La2Cu3Ga intermetallic (space group Fmmm) by r²SCAN → density of states within about 0.4 eV of the Fermi level 0.779 states/eV per atom
TiV (space group P4/nmm) by HSE06 → density of states within about 0.4 eV of the Fermi level 0.938 states/eV per atom
Zr3Pt5 intermetallic (space group P4/mmm), Ti dopant on a Zr site (14-fold site), 1 in 12 by r²SCAN → density of states within about 0.4 eV of the Fermi level 0.446 states/eV per atom
Zr2VAl3 intermetallic (space group R-3m) by PBEsol → density of states within about 0.4 eV of the Fermi level 0.900 states/eV per atom
Sc3Ga intermetallic (space group Pm-3m), Si dopant on a Ga site, 12.5% Si by r²SCAN → density of states within about 0.4 eV of the Fermi level 1.334 states/eV per atom
Ru3IrCu2Al6 intermetallic (space group P4mm), neutral Ru vacancy (site 1 of 3), 48-atom cell by SG4 → density of states within about 0.4 eV of the Fermi level 0.394 states/eV per atom
W2FeB2 (tungsten iron boride) (space group P4/mbm), Cu dopant on a Fe site, 1 in 6 by PBEsol → density of states within about 0.4 eV of the Fermi level 0.518 states/eV per atom, spin polarisation near the Fermi level -27.94 %, net spin moment of the cell 7.803 μB, largest spin moment on one atom 1.548 μB
W3MoCrN5 (tungsten molybdenum chromium nitride) (space group P3m1), Bi dopant on a Mo site, 1 in 4 by PBEsol → density of states within about 0.4 eV of the Fermi level 0.548 states/eV per atom, spin polarisation near the Fermi level -0.64 %, net spin moment of the cell 0.492 μB, largest spin moment on one atom 1.500 μB
ScRh3Si7 (space group R-3c), In substituting for Si (9-fold site), 1 in 28 by HSE06 → density of states within about 0.4 eV of the Fermi level 0.064 states/eV per atom
Ag7Al intermetallic (space group P-1), neutral interstitial H atom, 24-atom cell by r²SCAN+D3(BJ) → density of states within about 0.4 eV of the Fermi level 0.243 states/eV per atom
MgLa2Au3Ga4 intermetallic (space group P-4m2), neutral Ga vacancy (site 2 of 3), 30-atom cell by r²SCAN+SOC → density of states within about 0.4 eV of the Fermi level 0.504 states/eV per atom
Ir7In (space group Fm-3m) by LDA → density of states within about 0.4 eV of the Fermi level 0.813 states/eV per atom
ThSi2-type YSi2 (space group I41/amd), Pb substituting for Y, 1 in 10 by WC → density of states within about 0.4 eV of the Fermi level 0.427 states/eV per atom
ZrTe2 (zirconium telluride) (space group P63mc), Sb dopant on a Te site (site 2 of 2), 1 in 16 by LDA (remark: doubtful: the average over energy may be far from the value at the Fermi level itself, and can even change the other way) → density of states within about 0.4 eV of the Fermi level 0.354 states/eV per atom
ScRu6P4 (space group P-6m2), neutral H interstitial, 33-atom cell by PBEsol → density of states within about 0.4 eV of the Fermi level 0.423 states/eV per atom
SrScPd2Al intermetallic (space group I-4m2), neutral interstitial O atom, 25-atom cell by HISS → density of states within about 0.4 eV of the Fermi level 0.465 states/eV per atom
Nb2BAs (space group P63/mmc) by r²SCAN → density of states within about 0.4 eV of the Fermi level 0.283 states/eV per atom
Zr10Ga6N (space group P-31m) by HSE12s → density of states within about 0.4 eV of the Fermi level 0.635 states/eV per atom
CaMg2Ir (space group Cmcm), Ag substituting for Mg, 1 in 16 by PBEsol → density of states within about 0.4 eV of the Fermi level 0.421 states/eV per atom
Ca2Pt4Ga3Al intermetallic (space group P-4m2), neutral Ca vacancy, 30-atom cell by r²SCAN+SOC → density of states within about 0.4 eV of the Fermi level 0.389 states/eV per atom
Ta2V3Sn intermetallic (space group P63/mmc) by PBEsol → density of states within about 0.4 eV of the Fermi level 1.096 states/eV per atom, shear modulus (Hill average) 55.61 GPa, Young's modulus (Hill average) 152.2 GPa, elastic constant C11 254.5 GPa, elastic constant C12 160.6 GPa, elastic constant C13 145.6 GPa
orthorhombic Cu2GeSe3, Ru dopant on a Cu site, 1 in 10 by SOGGA11 → density of states within about 0.4 eV of the Fermi level 0.285 states/eV per atom
La6In2N (lanthanum indium nitride) (space group Fm-3m), O dopant on a N site, 1 in 4 by LDA → density of states within about 0.4 eV of the Fermi level 0.992 states/eV per atom
TaSiTe (space group P4/nmm), I substituting for Te, 1 in 8 by TPSS → density of states within about 0.4 eV of the Fermi level 0.460 states/eV per atom